Simulation summary

Fe₅Rh, (100) surface slab, around 13 angstroms thick, outermost iron swapped out for nickel by r²SCAN → computed bandgap 0.00 eV
(110)-oriented tetragonal Sc₅RuAl₄ surface (P4/mmm), slab thickness = 7.0 Å by LDA → computed bandgap 0.00 eV